Simulation summary

ωB97M-V/SMD//B3LYP-D4 run on intermediate state in W-O bond cleavage by H₃PO₄(aq) in WO₃ modeled as the cluster WO₂(OH)-OWO₂OH, 2 further explicit waters, etchant at 1 mol/L, a path on which the metal first binds the new group; at this point: with the bond whole and a new group other than water on the metal finished: Wiberg bond index (WBI) for the W-O bond to the departing group = 0.95, IAO net charge q(W) of the central atom = 2.11 e, leaving-oxygen IAO charge = -0.78 e